Simulation summary

1. ordered Cd₀.₈Hg₀.₂Se₀.₂Te₀.₈ in Cm, no. 8, vanadium atom occupying a Cd lattice site (site 4 of 4), 1 in 12: r²SCAN (remark: doubtful: the moment doesn't fit the electron count, so bands are partly filled on this k-mesh) total spin magnetic moment of the cell 2.778 Bohr magnetons, largest atomic spin magnetic moment 2.564 Bohr magnetons
2. Co₂CuAl₃ in P4/mmm, no. 123: HSE06 (remark: doubtful: it includes the strain energy of another functional's geometry) heat of formation -0.4 eV/atom
3. ZrTiN2 in P-3m1, neutral Ti vacancy, 32-atom cell, from the pure elements: PBEsol formation enthalpy 4.9 eV
4. Hf₂V₃Rh in R-3m, no. 166, Y atom occupying a Hf lattice site (Y_Hf), 1 in 8: PBEsol (remark: doubtful: the average over energy may be far from the value at the Fermi level itself, and can even change the other way) mean density of states in a window of roughly ±0.4 eV centred on EF 1.006 states/eV per atom
5. CdHg4S2Se3 in Imm2, (100) surface, 8.5 Å film: PBEsol electron affinity 4.8 eV
6. TiCo₃ in P6₃/mmc, no. 194, (0001) face, 10.3 Å film: r²SCAN (remark: doubtful) E_vac − EF 4.8 eV
7. MnSb4Se7 in C2/m, neutral Se vacancy (next to 1 Mn and 3 Sb), 36-atom cell: PBEsol+DMFT (remark: not the ground state) largest screened d-shell local moment in the paramagnetic phase 4.794 Bohr magnetons, largest instantaneous d-shell magnetic moment 4.816 Bohr magnetons
8. Rh5AgIn4 in P4/mmm: PBEsol elastic constant C33 229.2 GPa, elastic constant C44 94.58 GPa, Poisson's ratio (Voigt–Reuss–Hill average) 0.331, aggregate compressional wave velocity VP 4.835 km s⁻¹, aggregate shear-wave velocity VS 2.429 km s⁻¹, ΘD (elastic) 321.9 K
9. Cu₈Sb, slab cut parallel to the (110) plane, about 11 Å thick: HISS calculated band gap Eg 0.0 eV
10. Ga5PAs2Sb2 in Cm: MACE-MPA-0 (machine-learned potential) incompressibility 57 GPa
11. Sc₄CoZnGa₂ in R-3m, no. 166, neutral Zn-on-Co antisite (Zn_Co), 32-atom cell, from the pure elements: vdW-DF-cx (remark: doubtful: it includes the strain energy of another functional's geometry) formation enthalpy -0.6 eV
12. CaMnOS in Cmc21: PET-OMat-S (machine-learned potential) (remark: not the ground state; without LO-TO splitting) highest Γ-point phonon frequency 494 cm⁻¹
13. Cu₂ZnSnO₄ in C2/m, no. 12, neutral vacant Zn site (Va_Zn), 32-atom cell, from the pure elements: HSE06 (remark: doubtful: it includes the strain energy of another functional's geometry) formation enthalpy 4.6 eV
14. ordered In₀.₈Ga₀.₂As₀.₂Sb₀.₈ in Imm2, no. 44, (010) face, 9.0 Å film: LDA (remark: doubtful: it includes the strain energy of another functional's geometry) surface formation energy 0.5 J m⁻²
15. NbCo₃ in R-3m, no. 166, (0001) face, 14.4 Å film: r²SCAN mean density of states in a window of roughly ±0.2 eV centred on EF 0.466 states/eV per atom, spin polarisation near the Fermi level -49.94 %, largest atomic spin magnetic moment 1.449 Bohr magnetons
16. HfCuGe₂ in P4/nmm, no. 129, (100) face, 7.5 Å film: vdW-DF-cx E_vac − EF 4.3 eV
17. TaW₈Mo₃ in C2/m, no. 12, neutral W-on-Mo antisite (W_Mo) (next to 1 Mo and 7 W), 36-atom cell: r²SCAN mean outward relaxation of the nearest neighbours around the defect 0.001 Å, maximum host-atom displacement 0.002 Å
18. KSrBrI₂ in Cmcm, no. 63, neutral vacant I site (Va_I), 30-atom cell, from the pure elements: vdW-DF2 (remark: doubtful: it includes the strain energy of another functional's geometry) formation enthalpy 3.9 eV
19. TaNbNi in Fddd, no. 70, (010) face, 8.4 Å film: r²SCAN surface formation energy 2.7 J m⁻²
20. Zr₅P₂Se₄ in C2/m, no. 12, neutral P-on-Se antisite (P_Se) (6-fold site), 33-atom cell, from the pure elements: PET-OMat-S (machine-learned potential) (remark: doubtful: it includes the strain energy of another functional's geometry) formation enthalpy -0.2 eV
21. V₆WSi in Pm-3, no. 200, Ti atom occupying a vanadium lattice site (Ti_V), 1 in 24: PBEsol mean density of states in a window of roughly ±0.4 eV centred on EF 0.969 states/eV per atom
22. V₄Mo in R-3m, no. 166, (0001) face, 4.3 Å film: LDA mean density of states in a window of roughly ±0.2 eV centred on EF 1.161 states/eV per atom
23. Hf₄BiAsP₂ in P-6m2, no. 187, (11-20) face, 3.7 Å film: MACE-MPA-0 (machine-learned potential) surface formation energy 1.2 J m⁻²
24. SbAt3 in R-3, sheet, 2 layers: r2SCAN+D3(BJ) orientationally averaged effective hole mass (harmonic average) 1.599 m0